First-principles data

When the band of the Si-O stretch of OH bonded to Hf and Si (one mode per cell) at the reacting site before the step O-Hf(OMe)3* + H2O → O-Hf(OH)(OMe)2* + MeOH (earlier: Hf(OMe)4 monomer binds at O-H and loses OMe as MeOH) on α-cristobalite SiO2(101) with 4.9 single silanols per nm² (1.6 nm² cell) is calculated with PBEsol (remark: not checked against measurements), the surface-normal component of the infrared intensity per cell is 67 km/mol.